Calculated properties

rev-vdW-DF2 predicts that the band of the antisymmetric Si-O stretch of O bonded to two Si (one mode per cell) at the reacting site after the step O-H* + SiH3(NiPr2) → O-SiH3* + HNiPr2 on (101)-oriented alpha-cristobalite SiO2 with 4.9 Q3 Si-OH surface sites per nm² (1.6 nm² cell) (remark: another conformer than in r2SCAN+rVV10; the product may have lower forms) has a mean length of the stretching bonds of 1.638 Å.